Computed values

Bi3InTa4O16 in P1, (001) surface by r2SCAN meta-GGA => surface energy 0.71 J/m²
CoO2H in R-3m, (0001) surface, no spin by r2SCAN meta-GGA (remark: may be polar) => surface energy 2.01 J/m²
Nb<sub>3</sub>W<sub>5</sub> in No. 166, (10-14)-oriented surface by r2SCAN meta-GGA => surface energy 3.37 J/m²
La3Al5O12 in Ia-3d, (100) surface by r2SCAN meta-GGA => surface energy 1.39 J/m²
Rb<sub>2</sub>B<sub>2</sub>Se<sub>7</sub> in No. 15, (0 1 0)-oriented surface by r2SCAN meta-GGA => surface energy 0.17 J/m²
Mg<sub>7</sub>Pd<sub>2</sub>Ga<sub>2</sub> in No. 12, (0 0 1)-oriented surface by r2SCAN meta-GGA => surface energy 0.69 J/m²
TiW<sub>3</sub> in No. 71, (0 1 1)-oriented surface by r2SCAN meta-GGA => surface energy 3.33 J/m²
W2Si in Fddd, (013) surface by DFT (PBEsol) => surface energy 2.79 J/m²
Mg<sub>2</sub>In in No. 189, (21-31)-oriented surface by r2SCAN meta-GGA => surface energy 0.70 J/m²
Nb<sub>6</sub>RuZn in No. 200, (2 1 1)-oriented surface by r2SCAN meta-GGA => surface energy 2.55 J/m²
Nb<sub>36</sub>PtSi<sub>23</sub> in No. 25, (1 0 2)-oriented surface by r2SCAN meta-GGA => surface energy 2.43 J/m²
Cu<sub>2</sub>InBS<sub>4</sub> in No. 121, (1 1 1)-oriented surface by r2SCAN meta-GGA (remark: may be polar) => surface energy 0.55 J/m²
ordered HgSe<sub>0.75</sub>S<sub>0.25</sub> in No. 31, (0 1 0)-oriented surface by r2SCAN+rVV10 (remark: perhaps lowered by a distortion) => surface energy 0.27 J/m²
Ti<sub>3</sub>WMo<sub>2</sub>B<sub>4</sub> in No. 38, (1 1 3)-oriented surface by r2SCAN meta-GGA => surface energy 3.27 J/m²
ThSi2-type yttrium disilicide in No. 141, (1 0 7)-oriented surface by r2SCAN+rVV10 => surface energy 0.78 J/m²
LaAuS<sub>2</sub> in No. 57, (0 1 1)-oriented surface by r2SCAN meta-GGA => surface energy 0.57 J/m²